Simulation summary

When rhombohedral NiYScSiO6 (R3, No. 146) is calculated with r2SCAN, the formation energy from the elements is -2.99 eV atom⁻¹.

When orthorhombic AlBN2 (Pmc2_1, No. 26) ((100) biaxial strain, ε = -2.4%) is calculated with RS-DDH, the calculated minimum direct energy gap is 6.453 eV.

We ran PBEsol on trigonal SnGe4C (P3m1, No. 156) and found that its C33 is 156.3 GPa, its C44 is 34.19 GPa, its Poisson's ratio (Voigt–Reuss–Hill average) is 0.284, its Vickers hardness (empirical model) is 5.297 GPa, its polycrystalline P-wave velocity is 4.566 km s⁻¹ and its transverse acoustic velocity vT in polycrystalline form is 2.510 km s⁻¹.

When monoclinic ordered Rb3AuI0.5Br1.5 (C2, No. 5) is calculated with PET-MAD-S 1.6+D3(BJ) (machine-learned potential), the bulk modulus is 13 GPa.

When InAl4PAs4 (R3m) is calculated with r2SCAN, the calculated bandgap is 1.20 eV.

We ran PBEsol on Pb2SnS2Te (P-3m1) (-1.2% uniaxial strain along [0001]) and found that its volume per atom is 27.2 Å³/atom.

When orthorhombic Lu2S2Se (Immm, No. 71) is calculated with PBEsol, the εs is 15.4.

When Fe2Sb2O7 (C2/m) (on the lattice of Fe2As2O7) is calculated with r2SCAN (remark: doubtful: it relaxed to a cell whose proportions differ from the given one's by over 8%), the magnetization M is 0.75 μB/atom.

When tetragonal VW2Mo5 (I4/mmm, No. 139) is calculated with PET-OMat-S (machine-learned potential), the bulk modulus is 254 GPa.

We ran HSE06 on monoclinic AsSO3F (P2_1/m, No. 11) and found that its CBM effective mass is 0.82 m0.

We ran PBEsol on SrSnSeO6 (P312) and found that its G_VRH is 47.87 GPa, its Hill-averaged Young's modulus is 124.1 GPa, its C11 is 226.5 GPa, its C12 is 109.9 GPa and its C13 is 51.99 GPa.

We ran rev-vdW-DF2 on CdInGaSnAs4 (I-4) and found that its transverse acoustic velocity vT in polycrystalline form is 1.648 km s⁻¹ and its Debye temperature (elastic) is 181.9 K.

When tetragonal Zn3Ir (I4/mmm, No. 139) is calculated with PBEsol, the frequency of the lowest Γ-point optical mode (negative values denote imaginary frequencies) is 97.75 cm⁻¹.

We ran CAM-B3LYP on monoclinic ordered LiAlSe0.5Te1.5 (C2, No. 5) and found that its Debye temperature (elastic) is 238.8 K.

We ran r2SCAN on BSbO4 (F-43m) (remark: doubtful) and found that its directionally averaged hole effective mass (harmonic mean) is 2.437 m0.

When tetragonal Ta2V5 (I4/mmm, No. 139) (fixed Ta2Nb5 cell) is calculated with PBEsol (remark: without LO-TO splitting), the maximum zone-center phonon frequency (no LO-TO splitting) is 172 cm⁻¹.

When AsP7 (P1) is calculated with RPA@r2SCAN, the enthalpy of mixing ΔH_mix with respect to pure Cmce phosphorus and Cmce arsenic is 15.01 meV atom⁻¹.

We ran MACE-MPA-0 (machine-learned potential) on MgCd3SeTe3 (Amm2) and found that its G_VRH is 12.52 GPa, its Hill-averaged Young's modulus is 33.57 GPa, its Poisson's ratio (Voigt–Reuss–Hill average) is 0.341, its polycrystalline P-wave velocity is 3.233 km s⁻¹, its transverse acoustic velocity vT in polycrystalline form is 1.589 km s⁻¹ and its Debye temperature (elastic) is 163.3 K.

We ran PET-OMAD-S (machine-learned potential) on tetragonal CuAl2SbSe2 (I-4m2, No. 119) (remark: without LO-TO splitting) and found that its maximum zone-center phonon frequency (no LO-TO splitting) is 361 cm⁻¹.

When Zn2Sc6O (Fm-3m) (on the lattice of Mg2Sc6O) is calculated with HSE06 (remark: without LO-TO splitting), the maximum zone-center phonon frequency (no LO-TO splitting) is 338 cm⁻¹.

When CsLi2Sb (Pmmn) is calculated with r2SCAN, the volume per atom is 32.0 Å³/atom.

We ran PET-OMat-S (machine-learned potential) on monoclinic LuTaSe4 (P2/c, No. 13) ([010] axis strained uniaxially by -3%) (remark: without LO-TO splitting) and found that its maximum zone-center phonon frequency (no LO-TO splitting) is 259 cm⁻¹.

We ran AM05 on monoclinic Cu5Sn (C2, No. 5) and found that its D(E) averaged from about 0.2 eV below to about 0.2 eV above EF is 0.285 states/eV per atom.

When tetragonal BaRuIrGe2 (I-4m2, No. 119) is calculated with LDA, the D(E) averaged from about 0.2 eV below to about 0.2 eV above EF is 0.370 states/eV per atom.

When monoclinic Co3Ni5 (P2/m, No. 10) is calculated with HISS (remark: doubtful: the cell isn't fully relaxed), the calculated bandgap is 0.00 eV.

When InAlAsBi (P2221) is calculated with PET-MAD-S 1.6 (machine-learned potential), the formation energy from the elements is -0.21 eV atom⁻¹.

We ran r2SCAN+D3(BJ)-ATM on cubic YLaPdCu (F-43m, No. 216) and found that its formation energy from the elements is -0.47 eV atom⁻¹.

We ran r2SCAN on thortveitite-type In2Ge2O7 (remark: doubtful: two programs disagree under PBEsol) and found that its mean NN distance is 1.814 Å.

When 3R-CuInO2 (sheared by +2.4% between the [11-20] and [1-100] axes) is calculated with r2SCAN, the elastic strain energy is 1.340 meV atom⁻¹ and the shear stress τ is 1.308 GPa.

When tetragonal YRe2Ga2C (P4/mmm, No. 123) is calculated with HISS, the volume per atom is 15.4 Å³/atom.

When CaPdBi2O6 (R3) (on the lattice of SrPdBi2O6) is calculated with PBEsol (remark: without LO-TO splitting), the maximum zone-center phonon frequency (no LO-TO splitting) is 588 cm⁻¹.

When CsLi2BiBr6 (R-3) is calculated with PBEsol+D3(BJ) (remark: doubtful: it includes the strain energy of another functional's geometry), the formation energy from the elements is -1.53 eV atom⁻¹.